Simulation summary

With r²SCAN+rVV10, we obtain for tris(cyclopentadienyl)lanthanum adsorbed on a full inhibitor layer of (dimethylamino)trimethylsilane (bound by SiMe3(NMe2) + H* → SiC3H9* + C2H7N; 2.5 per nm²) on amorphous HfO2 film surface with an areal OH density of 6.7/nm² (A = 1.19 nm² per cell) (remark: one patch of a glass that a learned potential made) a shortest lanthanum–hydrogen distance, from the molecule to an inhibitor of 2.82 Å, a La height of the precursor above the pristine layer's top heavy atom of 0.4 Å and a net Bader charge of the adsorbed molecule of 0.01 e.